We ran r2SCAN meta-GGA on cristobalite-like BPO4 (remark: without LO-TO splitting) and found that its highest phonon wavenumber at q = 0 (without LO–TO splitting) is 1129 cm^-1.

When ordered Al0.75Ga0.25Bi [P-43m] (biaxially strained by -0.5% in the (001) plane) is calculated with HSEsol, the calculated band gap Eg is 0.0 eV.

We ran SevenNet-0 (machine-learned potential) on Ti2LaNaO6 [I-42m] and found that its E_f is -3.1 eV/atom.

When Cd2Sn3MgO6 [P4mm] is calculated with HSE06@PBE, the calculated direct gap Eg,dir is 1.546 eV.

We ran r2SCAN meta-GGA on TiAl2SrO6 [R32] and found that its E_f is -3.1 eV/atom.

When TaWC2 [Pmm2] (+2% biaxial strain in the (001) plane, other dimensions held) is calculated with RPBE, the electronic density of states near the Fermi level (within about 0.2 eV) is 0.648 states/eV per atom and the average Fermi velocity is 3.535 10⁵ m/s.

Experiment gives FeBiO3 (R3c) an ordered moment of 3.7 μB (perovskite, for Fe, neutron diffraction). We ran DFT (PBE) on rhombohedral FeBiO3 and found that its directionally averaged hole effective mass (harmonic mean) is 3.277 m0 and its maximum site-projected spin moment is 3.703 μ_B.

We ran DFT (PBEsol) on TaP [P-6m2] and found that its atomic volume is 15 Å³ per atom.